amorphous InGaZnO4 (cooled at 270 K/ps), Ga atom (neighbours O at 1.86, 1.91, 1.96 and 2.01 Å; H at 1.71 Å; nearest metal Ga at 3.01 Å; 1.71 Å from the defect) at an O vacancy holding one H (charge +1; as H on metal; the missing O was bonded to 2 In and 2 Ga; nearest metals Ga at 1.8 Å, In at 2.1 Å, Ga at 2.3 Å, In at 2.5 Å and In at 3.6 Å) by r²SCAN ΔSCF (remark: not checked against measurements; a learned potential made the glass; without the cell's charged background, about 0.2 eV higher per unit of positive charge) -> Ga 2p core-level binding energy shift relative to the Ga average in the defect-free film 0.34 eV